Computed values

At the transition-state theory on HSE06-D3(BJ)//r2SCAN+rVV10 with a ωB97M-V cluster correction level, the reaction O-H* + VCl4 → O-VCl3* + HCl (first ligand exchange) on α-cristobalite SiO2(101) with 4.9 Q3 silanols (single Si-OH) per nm² (1.63 nm² cell) (remark: r2SCAN+rVV10 missed its lab check on barriers) shows a log10 of the rate of crossing the barrier in s⁻¹ (from the gas at 1 Torr, per free site, 100 °C) of 0.6, a log10 of the rate of crossing the barrier in s⁻¹ (from the gas at 1 Torr, per free site, 200 °C) of 0.4, a log10 of the rate of crossing the barrier in s⁻¹ (from the gas at 1 Torr, per free site, 300 °C) of 0.4, a log10 of the rate of crossing the barrier in s⁻¹ (from the gas at 1 Torr, per free site, 400 °C) of 0.3, a log10 of the rate constant of crossing the barrier in s⁻¹ (from the adsorbed state, 100 °C) of 3.9 and a log10 of the rate constant of crossing the barrier in s⁻¹ (from the adsorbed state, 200 °C) of 5.7.